Q: What does r²SCAN give for Ra2RhNbO6 in Fm-3m?
A: The volume is 13.8 Å³/atom.